Calculated properties

| formula | functional | electron barrier [eV] |
|---|---|---|
| Pd(111) on an ilmenite-type MgTiO3(0001) substrate | r²SCAN+rVV10 with HSE06 band edges | 2.77 |